| compound | space group | theory | result |
|---|---|---|---|
| Ta3Nb2Au | P4/mmm | LDA+SOC | DOS within ~0.2 eV of E_F 0.952 states/eV per atom |
| NbW3Mo2C3 | #156 | r²SCAN-L | DOS within ~0.2 eV of E_F 0.472 states/eV per atom |
| TaCoAl5 | #123 | HISS | DOS within ~0.2 eV of E_F 0.343 states/eV per atom; Hill shear modulus 88.93 GPa; Young's modulus (Voigt–Reuss–Hill average) 221.8 GPa; elastic stiffness coefficient c11 277.9 GPa; elastic stiffness coefficient c12 61.60 GPa; elastic stiffness coefficient c13 86.25 GPa |
| BaLaNi2Sb2 | #164 | AM05 | DOS within ~0.2 eV of E_F 0.865 states/eV per atom |